[PBEsol] beta1-Cu₃Al [Fm3̄m]: density of states within about 0.2 eV of the Fermi level = 0.266 states/eV per atom, mean Fermi velocity = 11.76 10⁵ m/s, Drude plasma energy (mean over directions) = 9.142 eV, resistivity times mean free path, ρλ (mean over directions) = 7.054 10⁻¹⁶ Ω m²